Within DFT-PBE, the (101) surface of NiPt2Zn (space group P4/mmm) is found to have a surface energy σ of 1.71 J m-2.

The (0001) surface of HfSn2S6 (space group P-31m) was studied in r2SCAN+rVV10, where its surface energy σ equals 0.13 J m-2.

The (001) surface of CaNiPtSi2 (space group I4mm) (treated as non-magnetic) was studied in DFT (r2SCAN), where its surface energy σ equals 1.30 J m-2.

Within DFT-PBE, the (100) surface of La3Ga (space group Pm-3m) (remark: perhaps lowered by a distortion) is found to have a surface energy σ of 0.81 J m-2.

Within DFT (r2SCAN), the (041) surface of TiP2 (space group Cmc21) is found to have a surface energy σ of 1.13 J m-2.

Within DFT (r2SCAN), the (010) surface of AcThB2C2 (space group P-1) is found to have a surface energy σ of 1.29 J m-2.

Within DFT (r2SCAN), the (111) surface of Ac2MgSiAs (space group P4/nmm) is found to have a surface energy σ of 0.67 J m-2.

The (01-12) surface of La2LuScO6 (space group R3) was studied in DFT (r2SCAN) (remark: may be polar), where its surface energy σ equals 1.24 J m-2.

Within r2SCAN+rVV10, the (100) surface of BaCa (space group Pm-3m) is found to have a surface energy σ of 0.46 J m-2.

Within DFT (r2SCAN), the (121) surface of Dy2NiSi2 (space group Immm) is found to have a surface energy σ of 1.35 J m-2.

Within DFT (r2SCAN), the (101) surface of AcRuGe (space group I41md) is found to have a surface energy σ of 1.05 J m-2.

Within DFT (r2SCAN), the (110) surface of B2 HfPt (space group Pm-3m) is found to have a surface energy σ of 1.47 J m-2.

The (01-12) surface of BaGaSnH (space group P3m1) was studied in r2SCAN+rVV10 (remark: may be polar), where its surface energy σ equals 0.88 J m-2.

The (010) surface of Ba3Si4 (space group Immm) was studied in DFT-PBE, where its surface energy σ equals 0.27 J m-2.

Within r2SCAN+rVV10, the (100) surface of rock-salt LaBi is found to have a surface energy σ of 0.64 J m-2.

Within DFT-PBE, the (211) surface of ThRu (space group Pm-3m) is found to have a surface energy σ of 0.91 J m-2.

The (100) surface of CaRh2B2 (space group Fddd) was studied in r2SCAN+rVV10, where its surface energy σ equals 2.02 J m-2.

The (01-15) surface of BiSbBr6 (space group R3) was studied in optB86b-vdW, where its surface energy σ equals 0.24 J m-2.

Within DFT (r2SCAN), the (210) surface of NiPtGe (space group Pnma) (no spin) is found to have a surface energy σ of 1.25 J m-2.

Within DFT (r2SCAN), the (001) surface of RuB4S4 (space group P1) (remark: may be polar) is found to have a surface energy σ of 0.70 J m-2.

Within DFT (r2SCAN), the (0001) surface of Ta2N (space group P-31m) is found to have a surface energy σ of 2.82 J m-2.

Within r2SCAN+rVV10, the (001) surface of CaIr2Ge2 (space group I4/mmm) is found to have a surface energy σ of 1.25 J m-2.

Within DFT (r2SCAN), the (111) surface of thiospinel CuPt2S4 is found to have a surface energy σ of 0.54 J m-2.

Within r2SCAN+rVV10, the (0001) surface of PbCd2Br6 (space group R-3m) is found to have a surface energy σ of 0.10 J m-2.